Computed values

With r2SCAN, we obtain for orthorhombic NbVCo [Amm2] a modulus of elasticity in shear of 72 GPa and a Young's modulus E of 193 GPa.

With r2SCAN, we obtain for hexagonal Ni6Ge2B [P-62m] a modulus of elasticity in shear of 75 GPa and a Young's modulus E of 201 GPa.

Calculations on PdPb2 [I4/mcm] with r2SCAN+rVV10 yield a modulus of elasticity in shear of 22 GPa and a Young's modulus E of 60 GPa.

Calculations on antiperovskite Er3InN with r2SCAN yield a modulus of elasticity in shear of 76 GPa and a Young's modulus E of 181 GPa.

Calculations on orthorhombic Mn6CoRu [Cmmm] with r2SCAN yield a modulus of elasticity in shear of 76 GPa and a Young's modulus E of 188 GPa.

Calculations on schafarzikite-type NiSb2O4 with r2SCAN yield a modulus of elasticity in shear of 22 GPa and a Young's modulus E of 58 GPa.

With r2SCAN+rVV10, we obtain for cubic ZnBe3Te4 [P-43m] a modulus of elasticity in shear of 37 GPa and a Young's modulus E of 91 GPa.

Calculations on tetragonal HfNbN [P4/nmm] with PBEsol yield a modulus of elasticity in shear of 110 GPa and a Young's modulus E of 284 GPa.